DFT results

When CdPtSn2O6 in Cmmm (under uniaxial strain of -0.75% in the [001] direction) is calculated with rVV10, the N(E) within ~0.2 eV of EF is 0.076 states/eV per atom.
We ran r2SCAN on PbSbO2Br in I4mm and found that its lowest zone-center optical phonon frequency (negative if imaginary) is 74.46 1/cm, its direction-averaged lattice contribution to the thermal conductivity at 300 K is 2.230 W/m·K, its basal-plane (⊥ c) lattice thermal conductivity at T = 300 K is 3.027 W/m·K, its κph ∥ c at 300 K is 0.635 W/m·K and its directionally averaged lattice thermal conductivity at 300 K without isotope scattering is 2.234 W/m·K.
When BaAgGaSn2 in I4mm is calculated with PET-OMat-S (machine-learned potential), the elastic constant C44 is 28.30 GPa, the Poisson's ratio (Voigt–Reuss–Hill average) is 0.304, the polycrystalline longitudinal sound velocity is 3.297 km s⁻¹, the transverse sound velocity vt of the polycrystalline aggregate is 1.748 km s⁻¹ and the θD from elastic constants is 193.0 K.
We ran PBEsol on Ta2NbAu6 in R-3m and found that its N(E) within ~0.4 eV of EF is 0.338 states/eV per atom, its G_Hill is 74.82 GPa, its Hill-averaged Young's modulus is 201.0 GPa, its ω_max(Γ) of the simulation cell is 188.8 1/cm, its energy of mixing ΔE_mix (reference states: NbAu2 and TaAu2, both in space group P6/mmm) is -1.617 meV atom⁻¹ and its Poisson's ratio (Voigt–Reuss–Hill average) is 0.343.
We ran HSE06 on TaZrCrMo3 in R3m (with the lattice vectors of HfZrCrMo3) and found that its lowest zone-center optical phonon frequency (negative if imaginary) is 128.0 1/cm.
When AuAgCu2 in P4/mmm is calculated with PET-OMAD-S (machine-learned potential), the lowest zone-center optical phonon frequency (negative if imaginary) is 101.1 1/cm.
We ran r2SCAN on Yb2ScInO in P4/mmm (remark: without LO-TO splitting) and found that its highest-frequency Γ mode without LO–TO splitting is 355 1/cm.
When Hf3Se2 in I4/mmm (with the lattice vectors of Hf3Te2) is calculated with r2SCAN, the N(E) within ~0.2 eV of EF is 0.303 states/eV per atom.
When ZnFeSb in P4/nmm is calculated with PET-OMat-S (machine-learned potential), the lowest zone-center optical phonon frequency (negative if imaginary) is 103.5 1/cm.
We ran MACE-MPA-0 (machine-learned potential) on NaKSeS in P3m1 (remark: doubtful: the cell is unstable against strain in DFT) and found that its elastic constant C11 is 37.97 GPa, its elastic constant C12 is 23.84 GPa, its elastic constant C13 is 0.24 GPa, its elastic constant C33 is 53.25 GPa and its elastic constant C44 is -0.29 GPa.
We ran HSE06+BSE on N in P63/mmc (under uniaxial strain of +3% in the [11-20] direction) and found that its binding energy E_bind of the lowest momentum-direct exciton is 6.205 eV, its photon energy of the first optically allowed exciton resonance is 7.439 eV and its real part of the complex refractive index at 589 nm with excitonic effects is 1.390. Experiment gives unstrained N2 (solid) a refractive index of 1.22 (4 K).
We ran SOGGA on delafossite CuInO2 (+1.2% shear deformation between [0001] and [1-100]) and found that its lowest zone-center optical phonon frequency (negative if imaginary) is 124.0 1/cm.